compound & symmetry & functional & result \\
\hline
NaRa4Sb3O12 & Im-3m & r²SCAN & mean Bader basin volume (Na) 7.4 Å³; mean Bader basin volume (Ra) 24.8 Å³; mean Bader basin volume (Sb) 9.3 Å³; mean Bader basin volume (O) 13.7 Å³ \\
Li$_{7}$Ni$_{5}$O$_{12}$ (lithium nickel oxide) & C2 & r²SCAN+U & mean Bader basin volume (Li) 2.8 Å³; mean Bader basin volume (Ni) 7.0 Å³; mean Bader basin volume (O) 11.7 Å³ \\
Y$_{6}$AlTe$_{5}$ (yttrium aluminum telluride) & C2/m & r²SCAN+rVV10 & mean Bader basin volume (Y) 17.6 Å³; mean Bader basin volume (Al) 37.0 Å³; mean Bader basin volume (Te) 40.9 Å³ \\
Y3Ir2PtIn2Sn & Amm2 & r²SCAN & mean Bader basin volume (Y) 15.0 Å³; mean Bader basin volume (Ir) 28.9 Å³; mean Bader basin volume (Pt) 25.2 Å³; mean Bader basin volume (In) 20.9 Å³; mean Bader basin volume (Sn) 21.9 Å³ \\
Sc-Ga-Sn compound Sc$_{2}$Ga$_{3}$Sn$_{3}$ & Pmmm & r²SCAN & mean Bader basin volume (Sc) 12.5 Å³; mean Bader basin volume (Ga) 21.1 Å³; mean Bader basin volume (Sn) 26.0 Å³ \\
La-Co-Ir-Au compound La$_{5}$CoIrAu$_{2}$ & Cmc2$_{1}$ & r²SCAN & mean Bader basin volume (La) 24.7 Å³; mean Bader basin volume (Co) 21.4 Å³; mean Bader basin volume (Ir) 30.1 Å³; mean Bader basin volume (Au) 36.3 Å³ \\
Ti-Ta-Pb compound Ti$_{2}$TaPb & P4/mmm & r²SCAN & mean Bader basin volume (Ti) 12.5 Å³; mean Bader basin volume (Ta) 22.9 Å³; mean Bader basin volume (Pb) 26.8 Å³ \\
Hf-Ag compound HfAg$_{2}$ & I4/mmm & r²SCAN & mean Bader basin volume (Hf) 15.3 Å³; mean Bader basin volume (Ag) 20.0 Å³ \\
Y-V-Sn compound YV$_{6}$Sn$_{6}$ & P6/mmm & r²SCAN & mean Bader basin volume (Y) 15.4 Å³; mean Bader basin volume (V) 13.1 Å³; mean Bader basin volume (Sn) 24.3 Å³ \\
Tm$_{4}$B$_{3}$C$_{4}$ & P$\bar{1}$ & r²SCAN & mean Bader basin volume (Tm) 13.5 Å³; mean Bader basin volume (B) 7.7 Å³; mean Bader basin volume (C) 16.3 Å³ \\
Cs3Mn2Br8 & R-3m & r²SCAN+U+rVV10 & mean Bader basin volume (Cs) 39.2 Å³; mean Bader basin volume (Mn) 14.1 Å³; mean Bader basin volume (Br) 42.0 Å³ \\
Pd$_{4}$Au$_{3}$Ge (palladium gold germanide) & I4/mmm & r²SCAN & mean Bader basin volume (Pd) 15.2 Å³; mean Bader basin volume (Au) 17.5 Å³; mean Bader basin volume (Ge) 13.6 Å³ \\
Ga$_{2}$GeTe$_{4}$ & I$\bar{4}$ & r²SCAN+rVV10 & mean Bader basin volume (Ga) 18.4 Å³; mean Bader basin volume (Ge) 25.7 Å³; mean Bader basin volume (Te) 42.1 Å³ \\
PbRe$_{2}$O$_{6}$ (lead rhenium oxide) & R$\bar{3}$m & r²SCAN & mean Bader basin volume (Pb) 23.1 Å³; mean Bader basin volume (Re) 10.2 Å³; mean Bader basin volume (O) 12.3 Å³ \\
Pd-In compound PdIn & Pm$\bar{3}$m & r²SCAN & mean Bader basin volume (Pd) 18.5 Å³; mean Bader basin volume (In) 16.4 Å³ \\
Sr-Ni-Rh-Ga compound Sr$_{2}$NiRh$_{3}$Ga$_{4}$ & P$\bar{4}$m2 & r²SCAN & mean Bader basin volume (Sr) 17.6 Å³; mean Bader basin volume (Ni) 16.5 Å³; mean Bader basin volume (Rh) 23.1 Å³; mean Bader basin volume (Ga) 16.3 Å³ \\
Ca-Pt-Ga compound Ca$_{2}$PtGa$_{2}$ & C2/m & r²SCAN & mean Bader basin volume (Ca) 14.9 Å³; mean Bader basin volume (Pt) 30.3 Å³; mean Bader basin volume (Ga) 26.5 Å³ \\
ScTiAg & P4/nmm & r²SCAN & mean Bader basin volume (Sc) 12.7 Å³; mean Bader basin volume (Ti) 21.2 Å³; mean Bader basin volume (Ag) 24.2 Å³ \\
ordered K$_{2.5}$Na$_{0.5}$OCl & Amm2 & r²SCAN+rVV10 & mean Bader basin volume (K) 21.7 Å³; mean Bader basin volume (Na) 11.3 Å³; mean Bader basin volume (O) 22.1 Å³; mean Bader basin volume (Cl) 40.2 Å³ \\
Sc$_{3}$SnC (scandium tin carbide) & Pm$\bar{3}$m & r²SCAN & mean Bader basin volume (Sc) 11.6 Å³; mean Bader basin volume (Sn) 39.9 Å³; mean Bader basin volume (C) 17.8 Å³ \\
Ta$_{2}$O$_{3}$(TeO$_{3}$)$_{2}$ & P2$_{1}$/c & r²SCAN & mean Bader basin volume (Ta) 9.1 Å³; mean Bader basin volume (Te) 19.9 Å³; mean Bader basin volume (O) 15.1 Å³ \\
ZnGa3Al & P-1 & r²SCAN & mean Bader basin volume (Zn) 16.1 Å³; mean Bader basin volume (Ga) 19.0 Å³; mean Bader basin volume (Al) 12.9 Å³ \\
LaMnNi3Al & P-6m2 & r²SCAN & mean Bader basin volume (La) 20.9 Å³; mean Bader basin volume (Mn) 12.7 Å³; mean Bader basin volume (Ni) 17.2 Å³; mean Bader basin volume (Al) 8.6 Å³ \\
Ca$_{2}$Cu$_{3}$Ge$_{2}$ (calcium copper germanide) & C2/m & r²SCAN & mean Bader basin volume (Ca) 13.7 Å³; mean Bader basin volume (Cu) 17.2 Å³; mean Bader basin volume (Ge) 23.9 Å³ \\
PbH$_{2}$F$_{6}$ & C2/c & r²SCAN+rVV10 & mean Bader basin volume (Pb) 12.4 Å³; mean Bader basin volume (H) 0.9 Å³; mean Bader basin volume (F) 13.9 Å³ \\
LiAg$_{2}$IBr$_{2}$ & Cmc2$_{1}$ & r²SCAN+rVV10 & mean Bader basin volume (Li) 3.9 Å³; mean Bader basin volume (Ag) 25.0 Å³; mean Bader basin volume (I) 49.0 Å³; mean Bader basin volume (Br) 37.3 Å³ \\
CdB5O7F3 & Cmc21 & r²SCAN & mean Bader basin volume (Cd) 14.2 Å³; mean Bader basin volume (B) 1.3 Å³; mean Bader basin volume (O) 14.0 Å³; mean Bader basin volume (F) 14.1 Å³ \\
KTl2PaI8 & P2/m & r²SCAN+rVV10 & mean Bader basin volume (K) 22.6 Å³; mean Bader basin volume (Tl) 34.9 Å³; mean Bader basin volume (Pa) 20.9 Å³; mean Bader basin volume (I) 53.9 Å³ \\
Sc-Ag-Zn compound Sc$_{3}$AgZn$_{8}$ & P3m1 & r²SCAN & mean Bader basin volume (Sc) 12.1 Å³; mean Bader basin volume (Ag) 20.9 Å³; mean Bader basin volume (Zn) 17.0 Å³ \\
La-Mn-Zn compound LaMnZn$_{11}$ & C2/m & r²SCAN & mean Bader basin volume (La) 21.9 Å³; mean Bader basin volume (Mn) 13.5 Å³; mean Bader basin volume (Zn) 15.5 Å³ \\
CsK$_{2}$Hg$_{2}$Br$_{7}$ (cesium potassium mercury bromide) & I4/mmm & r²SCAN+rVV10 & mean Bader basin volume (Cs) 39.0 Å³; mean Bader basin volume (K) 24.2 Å³; mean Bader basin volume (Hg) 20.3 Å³; mean Bader basin volume (Br) 39.5 Å³ \\
KHg$_{2}$InSe$_{4}$ (potassium mercury indium selenide) & I222 & r²SCAN+rVV10 & mean Bader basin volume (K) 22.5 Å³; mean Bader basin volume (Hg) 26.9 Å³; mean Bader basin volume (In) 20.0 Å³; mean Bader basin volume (Se) 35.4 Å³ \\